First-principles data

Task: estimate the r2SCAN result for Mg substituting for Ni at the Σ3 (112)[1-10] symmetric tilt grain boundary in NiAl with the CsCl structure (1 solute atom per 0.80 nm²) (remark: not checked against measurements).
Answer: minimum segregation energy over all sites, relative to a substitutional site in bulk NiAl (negative if bound) -0.47 eV